Task: estimate the r2SCAN+rVV10 result for CaAu$_2$F$_{12}$ (P$\bar{4}$m2, no. 115).
Answer: E$_f$ -1.66 eV per atom

Q: What does r2SCAN+rVV10 give for Sr2SiS4 (Ama2)?
A: The E$_f$ is -1.81 eV per atom.

Q: What does r2SCAN give for Fe$_{14}$ZnAl (P4/mmm, no. 123)?
A: The E$_f$ is -0.04 eV per atom.

Q: What does r2SCAN give for Ni$_2$Pt$_9$Ag (P4/mmm, no. 123)?
A: The E$_f$ is -0.05 eV per atom.

Q: What does r2SCAN give for RbC$_2$N$_7$O$_6$ (P$\bar{1}$, no. 2)?
A: The E$_f$ is -0.08 eV per atom.

Q: What does r2SCAN+U+rVV10 give for NiCl$_2$F$_2$ (P4/mbm, no. 127)?
A: The E$_f$ is -1.08 eV per atom.

Task: estimate the r2SCAN result for Mg$_2$In$_5$ (C2/c, no. 15).
Answer: E$_f$ -0.05 eV per atom

Q: What does r2SCAN give for Zr$_2$PtZn (P4/mmm, no. 123)?
A: The E$_f$ is -0.65 eV per atom.

Q: What does r2SCAN give for Nb$_3$Ni$_2$Pt$_3$ (Immm, no. 71)?
A: The E$_f$ is -0.51 eV per atom.

Task: estimate the r2SCAN+rVV10 result for Sr$_6$Sb$_2$ON (Fm$\bar{3}$m, no. 225).
Answer: E$_f$ -1.50 eV per atom

Task: estimate the r2SCAN result for ZrIrGe (Pnma, no. 62).
Answer: E$_f$ -0.97 eV per atom

Task: estimate the r2SCAN+U result for TlMnVF6 (C2).
Answer: E$_f$ -2.83 eV per atom